DFT results

Formula, Case, Method, Remark, Result
hydroxylated hexagonal La2O3(0001) surface at a coverage of 10.0 OH nm⁻², "surface O atom (bonded to H and 2 La; 0.2 Å above the adsorbate-free surface's top heavy atom) beside reacted XeF2 (split into Xe (with no bond to the surface) and 2 × F (on La)), surface concentration Γ = 0.83 nm⁻²", r2SCAN+rVV10, "one of several forms of this termination; the surface is metastable, as it has a lower form; other products may be lower", O-H bond distance 0.96 Å; shortest O–La bond length 2.43 Å; longest O–La bond 2.46 Å
fluorinated bixbyite Y2O3(111) at a bridging F coverage of 3.1 nm⁻², "surface O atom (bonded to H and 3 Y; 0.6 Å below the adsorbate-free surface's top heavy atom) beside reacted acetylacetone (enol) (split into C5H7O2 (on Y) and H (on O)), surface concentration Γ = 0.52 nm⁻²", r2SCAN+rVV10, other products may be lower, O-H bond distance 0.97 Å; shortest O–Y bond length 2.33 Å; longest O–Y bond 2.48 Å
Si(100)-(2×1) with one OH and one H coadsorbed on each dimer in a non-alternating arrangement along the row, "surface O atom (bonded to H and Si, and to Ti of the adsorbate; donating an H bond to O; 0.1 Å above the adsorbate-free surface's top heavy atom) beside intact adsorbed TiI4, surface concentration Γ = 0.85 nm⁻²", r2SCAN+rVV10, "the surface is metastable, as it has a lower form", O-H bond distance 0.98 Å; O-Si bond distance 1.73 Å; O(surface)-Ti(adsorbate) bond distance 2.20 Å; hydrogen-bond distance from the donated H to the O acceptor 1.98 Å
GaAs(110) slab with each top Ga terminated by a single OH and each top As by a single H, "surface O atom (bonded to H and Ga, and to Al of the adsorbate; level with the adsorbate-free surface's top heavy atom) beside the adsorbed product of the step O-H* + AlMe3 → O-AlMe2* + CH4, surface concentration Γ = 0.74 nm⁻²", r2SCAN+rVV10, "the surface is metastable, as it has a lower form; the product may have lower forms", O-H bond distance 0.96 Å; O-Ga bond distance 1.89 Å; O(surface)-Al(adsorbate) bond distance 1.94 Å
clean 4H-SiC (11-20), "O atom (bonded to H and C, and to Si of the surface) of intact adsorbed MeOH, surface concentration Γ = 0.93 nm⁻²", r2SCAN+rVV10, "at best metastable, as a reacted form is lower", O-H bond distance 1.03 Å; O-C bond distance 1.45 Å; O–Si bond length to the surface 1.81 Å; z coordinate relative to the highest non-hydrogen atom of the slab without adsorbate 1.3 Å
"hydroxylated wurtzite ZnO(10-10) (OH_t 3.0 nm⁻², OH_br 3.0 nm⁻², H2O 3.0 nm⁻²)", "surface O atom (bonded to H and Zn, and to Hf of the adsorbate; accepting an H bond from O; 0.1 Å above the adsorbate-free surface's top heavy atom) beside the adsorbed product of the step O-H* + Hf(NMe2)4 → O-Hf(NMe2)3* + HNMe2, surface concentration Γ = 0.75 nm⁻²", r2SCAN+rVV10, the product may have lower forms, O-H bond distance 0.97 Å; O-Zn bond distance 1.97 Å; O(surface)-Hf(adsorbate) bond distance 2.18 Å; acceptor···H separation in the H bond accepted from O–H 2.02 Å
(-111) face of monoclinic-phase HfO2 hydroxylated to 2.3 terminal and 2.3 bridging OH nm⁻² with 2.3 coadsorbed H2O nm⁻², "surface O atom (bonded to H and Hf, and to Hf of the adsorbate; accepting an H bond from O; level with the adsorbate-free surface's top heavy atom) beside intact adsorbed HfCl4, surface concentration Γ = 0.76 nm⁻²", r2SCAN+rVV10, a bond of the surface opens, O-H bond distance 0.97 Å; O-Hf bond distance 2.22 Å; O(surface)-Hf(adsorbate) bond distance 2.16 Å; acceptor···H separation in the H bond accepted from O–H 1.74 Å
GaN(0001) with its top Ga layer fully capped by OH and H2O in a 3:1 ratio, "surface O atom (bonded to 2 H and Ga; donating 2 H bonds to O; level with the adsorbate-free surface's top heavy atom) beside reacted hexafluoroacetylacetone (enol) (split into C5HF6O2 (with no bond to the surface) and H (on O)), surface concentration Γ = 0.95 nm⁻²", r2SCAN+rVV10, "the slab has an unscreened polarization field; the surface is metastable, as it has a lower form; other products may be lower", O-H bond distance 1.03 Å; O-Ga bond distance 1.91 Å; shortest H···O distance as hydrogen-bond donor 1.45 Å
amorphous InGaZnO4 surface with OH at an areal density of 6.9 nm⁻², "surface O atom (bonded to H and In, and to Ga of the adsorbate; donating an H bond to O; 2.0 Å below the adsorbate-free surface's top heavy atom) beside the adsorbed product of the step O-H* + O-GaEt2* → (O)2GaEt* + C2H6 (earlier: GaEt3 binds at O-H and loses Et as C2H6), surface concentration Γ = 0.86 nm⁻²", r2SCAN+rVV10, "one small patch, and a learned potential made the glass; the surface is metastable, as it has a lower form; the product may have lower forms", O-H bond distance 0.99 Å; O-In bond distance 2.34 Å; O(surface)-Ga(adsorbate) bond distance 1.94 Å; hydrogen-bond distance from the donated H to the O acceptor 1.71 Å
"zinc-blende ZnS(110), with one H2S for each top Zn, a third of them split into SH and H", "O atom (in HO2; bonded to H and O; donating an H bond to S) of reacted O3 (split into HO2 (with H from the slab, on S) and HOS (with SH from the slab, on Zn)), coverage 0.82 per nm²", r2SCAN+rVV10, "the surface is metastable, as it has a lower form; other products may be lower", O-H bond distance 1.02 Å; oxygen–oxygen bond length 1.46 Å; hydrogen-bond distance from the donated H to the S acceptor 2.01 Å; z coordinate relative to the highest non-hydrogen atom of the slab without adsorbate 1.1 Å
adsorbate-free Ti(0001), "O atom (in OH; bonded to H, and to 3 Ti of the surface) of reacted acetic acid (split into C2H3O (on Ti) and OH (on Ti)), surface concentration Γ = 0.84 nm⁻²", r2SCAN+rVV10, other products may be lower, O-H bond distance 0.96 Å; d_min(O_ads–Ti_surf) 2.07 Å; longest O–Ti bond length to the surface 2.12 Å; z coordinate relative to the highest non-hydrogen atom of the slab without adsorbate 1.3 Å